First-principles data

Crystal	Symmetry	Theory	Result
La2NiCuGe2	P-6m2	LAK	formation energy -0.7 eV atom⁻¹
ScRh3B2	P6/mmm	GGA-PBEsol	basal-plane ρλ 25.23 10⁻¹⁶ Ω m²; out-of-plane (c-axis) ρλ product 6.063 10⁻¹⁶ Ω m²; VRH Poisson's ratio 0.295; isotropic aggregate VP 6.836 km/s; shear sound speed (polycrystalline) 3.689 km/s; θD from elastic constants 530.0 K